Calculated properties

formula  theory  remark  r(Ta···N) of the scissile bond in the transition structure [Å]  modulus of the imaginary harmonic frequency of the transition structure on a rigid slab [cm-1]  Q_ads^TS (Bader, net) [e]  ΔZPE‡ (forward) [eV]
reaction Ta((CH3)3CN)(N(CH3)2)N* → Ta((CH3)3CN)(N(CH3)2)* + N* on N-terminated ε-TaN(10-11)  rev-vdW-DF2  -  3.05  104  -0.77  0.00
reaction Ta((CH3)3CN)(N(CH3)2)2* → Ta((CH3)3CN)(N(CH3)2)* + N(CH3)2* on Si-terminated TaSi2(10-12)  rev-vdW-DF2  the barrier may be too low, as DFT didn't follow the whole path  3.00  16  -1.01  -0.02
ligand loss from Ta(N(CH3)2)5* to give Ta(N(CH3)2)4* and N(CH3)2* on aluminum-terminated Al3Ta(110)  rev-vdW-DF2  -  3.03  63  -1.43  0.12